DFT results

Calculations on an O atom (in CH3O3S; bonded to S) of reacted MeSO3H (split into CH3O3S (on Hf) and H (on O)) on hydroxylated (1̄11) face of monoclinic-phase HfO₂ bearing 2.3 terminal and 2.3 bridging OH groups per square nanometer (at a coverage of 0.76/nm²) with PBEsol ΔSCF on r2SCAN+rVV10 geometries (remark: not checked against measurements; other products may be lower) yield an O 1s binding energy shift relative to O bonded to S in gas-phase methanesulfonic acid of -1.63 eV.
With PBEsol ΔSCF on r2SCAN+rVV10 geometries, we obtain for an O atom (in CO; bonded to C) of reacted Mo(CO)6 (split into C5MoO5 (on Co) and CO (on Co)) on bare (0001)-oriented cobalt surface (at a coverage of 1.19/nm²) (remark: not checked against measurements; other products may be lower) an O 1s XPS chemical shift (work function of the adsorbate-free surface added) from O bound to C in gas-phase molybdenum hexacarbonyl of -3.91 eV.
Calculations on an O atom (in C5H9O2; bonded to H and C; donating an H bond to O) of reacted acetylacetone (enol) (turned into C5H9O2 (with H from the slab, on Si)) on Si₀.₅Ge₀.₅(100)-(2×1):H with one H per dimer atom (at a coverage of 0.82/nm²) with r2SCAN ΔSCF on r2SCAN+rVV10 geometries (remark: not checked against measurements; one random arrangement of the alloy; other products may be lower) yield a core-level O 1s binding-energy shift (relative to O bonded to H and C in gaseous Hacac) of -1.31 eV, an initial-state part of the O 1s shift (relative to O bonded to H and C in gaseous Hacac) of -0.21 eV and a final-state (screening) part of the O 1s shift (relative to O bonded to H and C in gaseous Hacac) of -1.10 eV.
Calculations on an O atom (of a hydroxyl; neighbours Zn at 2.01 Å (which has 4 O), In at 2.17 Å (5 O), In at 2.30 Å (6 O); H at 1.002 Å; 1.0 Å from the defect) at interstitial H (charge +1; as a hydroxyl; nearest metals Zn at 2.2 Å, Ga at 2.5 Å, In at 2.7 Å, In at 2.7 Å and In at 2.7 Å) in non-crystalline In–Ga–Zn oxide with [In]:[Ga]:[Zn] = 5:1:3 with HSE06 ΔSCF on r2SCAN geometries (remark: a learned potential made the glass; the structure isn't a minimum in HSE06; without the cell's charged background, about 0.2 eV higher per unit of positive charge) yield a ΔE_B(O 1s) with respect to the pristine-film O average of 1.48 eV.
Calculations on an O atom (bonded to H and C, and to Zn of the surface; donating an H bond to O) of intact adsorbed MeOH on bare a-InGaZnO₄ (at a coverage of 0.86/nm²) with r2SCAN ΔSCF on r2SCAN+rVV10 geometries (remark: not checked against measurements; one small patch, and a learned potential made the glass) yield a shift in oxygen 1s binding energy from that of oxygen bonded to hydrogen and carbon in methanol vapour of -0.02 eV, an initial-state part of the O 1s shift (relative to O bonded to H and C in gaseous MeOH) of 2.15 eV and a final-state (screening) part of the O 1s shift (relative to O bonded to H and C in gaseous MeOH) of -2.17 eV.
With r2SCAN ΔSCF, we obtain for C on O's site next to interstitial H in HfZrO4 (Pc) (polar orthorhombic phase, Hf and Zr in alternate (001) planes, charge -1, on the O site with 2 Hf at 2.12 to 2.24 Å and 2 Zr at 2.15 to 2.26 Å, atom: O with 2 Hf at 2.08 to 2.21 Å, 2 Zr at 2.19 to 2.33 Å and 1 C at 2.62 Å, 2.3 Å from the defect) (remark: such values missed their lab check) an O 1s BE shift referenced to the same crystallographic site in the pristine host of -0.42 eV, an O 1s core-level binding energy shift relative to the average over O sites in the perfect crystal of -0.19 eV, an initial-state contribution to the O 1s core-level shift relative to the same site in the perfect crystal of -0.35 eV and a final-state contribution to the O 1s core-level shift relative to the same site in the perfect crystal of -0.07 eV.
With HSE06 ΔSCF, we obtain for an O atom (bonded to 3 Hf at 2.09 to 2.12 Å; 3.2 Å from the defect's centre; 2.4 Å into the amorphous HfO2 from the interface) at a Si dangling bond (backed by three Si) with added Cl (charge 0; 0.3 Å into the amorphous HfO2 from the interface) in a stack of HfO2 on Si(001) (remark: atoms' shifts narrowly missed their lab check; one small model of the interface) an O 1s BE shift vs. the same atom without the defect of -0.08 eV.
With PBEsol ΔSCF on r2SCAN geometries, we obtain for an interstitial O atom (Oᵢ) in gallium nitride (charge -2, atom: O with 3 Ga at 1.89 Å and 3 N at 2.36 to 2.37 Å, part of the defect) (remark: such values missed their lab check) an O 1s core-level shift with respect to O_N in the +1 charge state of -4.61 eV.
Calculations on C on Si's site next to Zr on Si's site in α-quartz SiO2 (P3221) (charge 0, atom: O with 1 C at 1.36 Å and 1 Zr at 1.97 Å, 1.4 Å from the defect) with HSE06 ΔSCF on r2SCAN geometries (remark: such values missed their lab check) yield an O 1s core-electron binding energy shift (ΔCEBE) relative to the pristine lattice of -0.48 eV.
Calculations on an O atom (bonded to H and C, and to Cu of the surface) of intact adsorbed ethylene glycol on bare (111)-oriented copper surface (at a coverage of 1.14/nm²) with r2SCAN ΔSCF on r2SCAN+rVV10 geometries (remark: not checked against measurements) yield a core-level O 1s binding-energy shift (relative to O bonded to H and C in gaseous glycol, 1.42 Å from its heavy neighbour, after adding the adsorbate-free surface's work function) of -0.91 eV, an initial-state part of the O 1s shift (relative to O bonded to H and C in gaseous glycol, 1.42 Å from its heavy neighbour, after adding the adsorbate-free surface's work function) of 2.06 eV and a final-state (screening) part of the O 1s shift (relative to O bonded to H and C in gaseous glycol, 1.42 Å from its heavy neighbour, after adding the adsorbate-free surface's work function) of -2.97 eV.
With LAK ΔSCF on r2SCAN geometries, we obtain for the O atom (of those within 4 Å) whose 1s level changes most at an O vacancy holding two H (charge 0) in non-crystalline In–Ga–Zn oxide with [In]:[Ga]:[Zn] = 5:1:6 (remark: not checked against measurements; a learned potential made the glass; some sites include a lasting rearrangement of the glass) an average O 1s chemical shift from the mean oxygen binding energy in the defect-free film (4 sites) of -0.23 eV, an O 1s core-level shift (CLS) from the mean O 1s BE of the defect-free film, minimum across 4 sites of -0.46 eV, a shift in O 1s core-electron binding energy (ΔCEBE) from the O average of the film without defects, maximum of 4 sites of 0.03 eV and a site-to-site variation (1σ) in the O 1s core-level shift across 4 sites of 0.25 eV.
With r2SCAN ΔSCF, we obtain for an O atom (neighbours In at 2.03 Å (which has 4 O), In at 2.09 Å (5 O), In at 2.17 Å (5 O); 3.52 Å from the defect) at interstitial H (charge -1; as H on metal; nearest metals In at 1.8 Å, In at 2.0 Å, In at 3.1 Å, In at 3.4 Å and In at 3.4 Å) in non-crystalline In₂O₃ (remark: not checked against measurements; a learned potential made the glass; usually not the lowest form at this charge; includes a lasting rearrangement of the glass; without the cell's charged background, about 0.2 eV higher per unit of positive charge) a ΔE_B(O 1s) with respect to the pristine-film O average of -0.24 eV.